* a-Al2O3 slab with 7.2 surface OH per nm², tricarbonyl(trimethylenemethane)ruthenium adsorbed on a full inhibitor layer of acetic acid (bound by AcOH + OH* → C2H3O2* + H2O; 5.4 per nm²), 1.11 nm² cell, gas at 10 Pa: transition-state theory on rev-vdW-DF2//r2SCAN+rVV10 (remark: not checked against measurements; one patch of a glass that a learned potential made; the reference layer relaxed to a lower form; the slab has a lower form; with estimated vibrations) common logarithm of the fraction of sites occupied by the intact molecule at equilibrium at 250 °C, disregarding reactions -10.3
* gaseous GaHMeCl, name: chlorohydrido(methyl)gallium: binary-encounter-Bethe (BEB) theory on Hartree-Fock orbitals with an ωB97M-V threshold (remark: not checked against measurements) total electron-impact ionization cross section at 12 eV 0.183 Å², total electron-impact ionization cross section at 15 eV 1.23 Å², total electron-impact ionization cross section at 20 eV 3.53 Å², total electron-impact ionization cross section at 30 eV 6.53 Å², total electron-impact ionization cross section at 50 eV 8.93 Å², total electron-impact ionization cross section at 70 eV 9.39 Å²
* amorphous InGaZnO4 with an areal OH density of 6.9 groups/nm², reaction O-Ta(NtBu)(NEt2)2* + H2O → O-Ta(NtBu)(NEt2)(OH)* + HNEt2 (co-reactant's ligand exchange; following O-H* + Ta(NtBu)(NEt2)3 → O-Ta(NtBu)(NEt2)2* + HNEt2; the grafted Ta is bonded to two O of the surface), 1.16 nm² cell: transition-state theory on RPBE//r2SCAN+rVV10 (remark: r2SCAN+rVV10 missed its lab check on barriers; a higher saddle may lie on the way; one patch of a glass that a learned potential made; the reference surface relaxed to a lower form) log₁₀ of the rate of crossing the barrier from the gas, per free site, in s⁻¹, at p = 1 Torr and T = 200 °C -2.6, log₁₀ of the rate of crossing the barrier from the gas, per free site, in s⁻¹, at p = 1 Torr and T = 300 °C -1.8, log₁₀ of the rate of crossing the barrier from the gas, per free site, in s⁻¹, at p = 1 Torr and T = 400 °C -1.2, log10 of the rate constant in s⁻¹ from the adsorbed state at 100 °C 3.8, log10 of the rate constant in s⁻¹ from the adsorbed state at 200 °C 5.7, log10 of the rate constant in s⁻¹ from the adsorbed state at 300 °C 6.9
* fluorinated monoclinic HfO2(-111), with 18.3 F per nm², C atom (bonded to O and Mo; one of 6 alike) of intact adsorbed Mo(CO)6, coverage 0.76 per nm²: PBEsol ΔSCF on r2SCAN+rVV10 geometries (remark: its lab check passed, but had no case like this; the surface is metastable, as it has a lower form; a bond of the surface opens) binding energy Eb of the carbon 1s level with respect to the vacuum level of the surface without adsorbates (calibrated to one measured line) 293.23 eV
* clean (111) surface of copper in comparison with amorphous SiO2 bearing 4.1 OH per square nanometer, initial uptake of bis(cyclopentadienyl)cobalt after the inhibitor butanethiol (100 Pa; a layer with a one-molecule gap in each cell wherever it stays), precursor at 10 Pa: transition-state theory on rev-vdW-DF2//r2SCAN+rVV10 (no better than guessing on published processes) (remark: this method missed its lab check on sticking probabilities; first steps on ideal surfaces, not a film's selectivity; one patch of a glass that a learned potential made; the slab has a lower form; this approach missed its lab check on selectivity; uptake on Cu(111) is rough) log10 of the ratio of the uptake rate on Cu(111) to that on SiO2 at 150 °C -14.9, log10 of the ratio of the uptake rate on Cu(111) to that on SiO2 at 250 °C -13.3
* HCO on Al/Sc-terminated Al3Sc(111): r2SCAN+rVV10//rev-vdW-DF2 (remark: the same calculation in rev-vdW-DF2 missed its lab check) formation energy (gas-phase references: CH4, H2O, H2) 1.13 eV
* reaction NiO(Cp)* → Ni(Cp)* + O* on Ni(111): rev-vdW-DF2 (remark: this method missed its lab check) activation barrier relative to the adsorbed reactant 0.30 eV
* gaseous WMe3⁻, triplet, anion of: trimethyltungsten: ωB97X-D3(BJ) distance from the tungsten centre to a ligand carbon atom 2.128 Å, C–W–C angle 117 deg
* amorphous Si3N4 with 4.3×10¹⁴ cm⁻² NH2 and 4.3×10¹⁴ cm⁻² NH, tetrakis(ethylmethylamido)hafnium adsorbed, 2.33 nm² cell: transition-state theory on HSE06-D3(BJ)//r2SCAN+rVV10 (remark: not checked against measurements; one patch of a glass that a learned potential made; the slab has a lower form) Arrhenius parameter Ea of molecular desorption at 250 °C 1.25 eV, base-10 logarithm of the rate constant for desorption of the intact molecule in s⁻¹ at 150 °C 6.4, base-10 logarithm of the rate constant for desorption of the intact molecule in s⁻¹ at 250 °C 9.3, base-10 logarithm of the rate constant for desorption of the intact molecule in s⁻¹ at 350 °C 11.2, base-10 logarithm of the rate constant for desorption of the intact molecule in s⁻¹ at 450 °C 12.6
* interstitial hydrogen in amorphous indium gallium zinc oxide (In:Ga:Zn = 4:1:1): r2SCAN (remark: a learned potential made the glass; the activation energy is too high, to judge by measurements) standard deviation among samples of the long-range migration barrier measured from the deepest site, charge +1 0.15 eV
* hydroxylated w-ZnO(0001) with a bridging OH coverage of 5.6 nm⁻², S atom (in CH3O3S; bonded to 3 O and C) of the adsorbed product of the step OH* + MeSO3H → O3SMe* + H2O, coverage 0.92 per nm²: r2SCAN ΔSCF on r2SCAN+rVV10 geometries (remark: not checked against measurements; the slab has an unscreened polarization field; the product may have lower forms) ΔBE(S 2p3/2) vs. S bonded to 3 O and C in CH3SO3H(g) -2.34 eV, initial-state part of the S 2p3/2 shift (relative to S bonded to 3 O and C in gaseous MeSO3H) -0.76 eV, final-state (screening) part of the S 2p3/2 shift (relative to S bonded to 3 O and C in gaseous MeSO3H) -1.58 eV
* dissociation AlH(Me-amd)* → AlH* + Me-amd* on the Al/Co-terminated CoAl(110) surface, Me-amd: N,N'-dimethylacetamidinate: RPBE//rev-vdW-DF2 activation barrier relative to the adsorbed reactant 1.89 eV
* acetic acid adsorbed on amorphous SiO2 with 4.1 OH per nm², coverage 0.69 per nm², intact: ωB97M-V//r2SCAN+rVV10 (remark: the same calculation in r2SCAN+rVV10 missed its lab check; one small patch, and a learned potential made the glass; the surface is metastable, as it has a lower form) ΔE_ads (negative means binding) -1.06 eV
* a parallel bilayer of PtS2 on HfS2 sliding from AbC AbC to AbC BcA stacking, sites lettered from the bottom, anions in capitals, strained to a common lattice: LDA (remark: not checked against measurements) unit cell length a 3.540 Å, change in the electrostatic potential discontinuity, top-side minus bottom-side vacuum 129.2 mV, switchable 2D sheet polarization (half the size of the change in dipole per area normal to the plane) 0.572 pC/m, sliding barrier (out of AbC AbC stacking) 46.78 meV per unit cell, sliding barrier per area (out of AbC AbC stacking) 4.311 meV/Å², sliding barrier (out of AbC BcA stacking) 4.04 meV per unit cell
* amorphous In-Ga oxide (In:Ga = 1:1), In atom (neighbours O at 2.15, 2.15, 2.16, 2.19, 2.25 and 2.27 Å; nearest metal Ga at 3.24 Å; 3.62 Å from the defect) at an O vacancy holding one H (charge 0; as H on metal; the missing O was bonded to 3 In and 1 Ga; nearest metals In at 1.6 Å, Ga at 2.2 Å, In at 2.3 Å, In at 3.3 Å and Ga at 3.6 Å): LAK on r2SCAN geometries (remark: not checked against measurements; a learned potential made the glass; the isotropic part lacks core polarization; this form is never the stable one in HSE06) isotropic hyperfine constant A_iso of ¹¹⁵In 31.5 MHz, smallest-magnitude principal value of the ¹¹⁵In hyperfine tensor 29.3 MHz, ¹¹⁵In hyperfine interaction along the principal axis of second-strongest coupling 29.4 MHz, principal value of A(¹¹⁵In) with the largest magnitude 35.8 MHz
* the gas-phase dissociative electron attachment e⁻ + TaCl5(NH3) → TaCl4(NH3) + Cl⁻: ωB97M-V//ωB97X-D3(BJ) (remark: not checked against measurements) reaction threshold energy from thermochemistry at 0 K 0.05 eV